{"compound": "C-precovered Ru(0001) (3.9 C per nm²) with adsorbed RuO₃", "system": "1.02 nm² of surface per periodic cell", "method": "rev-vdW-DF2", "remark": "the layer rearranges into a higher form than its reference, and a lower one may exist; an adsorbed state may be short-lived; the search may have missed a lower arrangement of the layer", "shortest ruthenium-ruthenium bond from adsorbate to surface [angstrom]": 2.57, "nearest surface Ru distance from adsorbate O [angstrom]": 2.03, "adsorbate Ru–O bond length [angstrom]": 1.81}